Simulation summary

Task: estimate the DFT (r2SCAN) result for orthorhombic TaNb2WC4 (space group Pmm2).
Answer: N(E) within ~0.2 eV of E_F 0.584 states/eV per atom

Task: estimate the SevenNet-0+D3(BJ) (machine-learned potential) result for rhombohedral BiSbSe3 (space group R3m) (R3m order with 33% unlike pairs).
Answer: atomic volume 27.4 Å³ per atom

Q: What does DFT (PBEsol) give for monoclinic Ta2W2MoN5 (space group C2) (at 2 GPa)?
A: The atomic volume is 10.2 Å³ per atom.

Q: What does DFT (LDA) give for monoclinic TaNbO5 (space group P2/m)?
A: The computed smallest valence-to-conduction band gap at the same k-point is 2.591 eV.

Task: estimate the HSE06@PBE result for Y2Si3N4O3 melilite.
Answer: computed E_g 4.16 eV

Q: What does DFT (PBE) give for RuPdNi2Ge4 (space group Pm) (-1.5% biaxial strain in the (001) plane)?
A: The atomic volume is 14.8 Å³ per atom.

Q: What does WC give for monoclinic Mo2SbS2 (space group P21/m) (-3% biaxial strain in the (001) plane)?
A: The N(E) within ~0.2 eV of E_F is 0.331 states/eV per atom.

Q: What does DFT (PBE) give for NiAs-type manganese monoantimonide (space group P63/mmc)?
A: The magnetization M is 1.59 Bohr magnetons per atom.
In experiments on MnSb (P63/mmc), the saturation moment per atom is 1.75 μB (0 K).

Q: What does RPBE give for tetragonal LaMnZn2 (space group P4/mmm)?
A: The N(E) within ~0.2 eV of E_F is 0.760 states/eV per atom, the average Fermi velocity is 3.809 10⁵ m/s, the spin polarization near the Fermi level is -12.94 % and the highest spin moment of any atom is 3.397 Bohr magnetons.

Q: What does DFT (PBE) give for Hf5Al2C3 (space group R-3m) (on the lattice of Ti5Al2C3)?
A: The N(E) within ~0.2 eV of E_F is 0.275 states/eV per atom.

Q: What does PET-OMat-S (machine-learned potential) give for orthorhombic SnBi2Se2S (space group Imm2) (+1% uniaxial strain along [010])?
A: The strain energy is 1.035 meV per atom and the uniaxial normal stress (compression negative) is 1.186 GPa.

Q: What does DFT (PBE) give for rhombohedral ordered Ta0.25Nb0.75Co2 (space group R3m) (+1% biaxial strain in the (0001) plane)?
A: The N(E) within ~0.4 eV of E_F is 1.575 states/eV per atom, the spin polarization near the Fermi level is -6.72 %, the highest spin moment of any atom is 0.339 Bohr magnetons, the strain energy is 3.211 meV per atom and the mean in-plane stress σ_∥ (positive = tensile) is 4.325 GPa.